| formula | space group | system | theory | result |
|---|---|---|---|---|
| KTaO2 | P63/mmc | - | HSE | calculated VBM–CBM gap 2.0 eV |
| Hg2GeSe4 | I-42m | carriers: holes | PBEsol, with HSE06's band energies | μ_p along the axis of maximum hole mobility, from full matrix elements 120 cm2/V·s; basal-plane hole mobility (tetragonal, trigonal or hexagonal crystal) 120 cm2/V·s; mobility of holes in the c direction for tetragonal, trigonal or hexagonal symmetry 72 cm2/V·s; weighted hole mobility μ(m*_DOS/m_e)^(3/2) 23 cm2/V·s; momentum relaxation time τ_m for holes 29 fs; absolute value of the Seebeck coefficient S at p = 10¹⁸ cm⁻³ (p-type, same model) 350 μV/K |
| Ti2Co2SnTe | I-42d | temperature: 300 | r2SCAN+rVV10 | lattice thermal conductivity along the most conductive direction at 300 K (BTE, r2SCAN) 20.62 W/m-K; isotropic average of the lattice thermal conductivity tensor at 300 K without isotopic disorder (phonon Boltzmann equation, r2SCAN meta-GGA) 20.74 W/m-K; proportion of heat-carrying phonon scattering due to four-phonon interactions in an r2SCAN BTE calculation at 300 K 2.8 %; phonon mean-free-path at a normalised accumulated thermal conductivity of 0.5 at 300 K (Peierls–Boltzmann equation, r²SCAN) 96.4 nm; BTE-calculated LTC along the a axis at 300 K using r2SCAN 20.62 W/m-K; lattice thermal conductivity along the b axis at 300 K (BTE, r2SCAN) 20.62 W/m-K |
| ReRuOsB6 | P-3m1 | (10-10) surface | r²SCAN | surface energy σ 2.8 J/m^2 |
| Pd5Ag3Au4 | P-4m2 | (100) surface | r²SCAN | surface energy σ 1.4 J/m^2 |
| CuBe3AlO5 | R3m | temperature: 300 | Boltzmann equation in r2SCAN+U | r2SCAN+U BTE mode-averaged phonon linewidth normalized by frequency at 300 K 0.39 %; off-diagonal share of the phonon thermal conductivity at 300 K in an r2SCAN+U BTE calculation 0.20 % |
| Sn2Sb2Se5 | P-3m1 | - | r2SCAN+rVV10 | average volume per atom 27 Å³/atom |
| YSc2Zr | R-3m | - | GGA-PBEsol | magnetization M 0.0 μB per atom |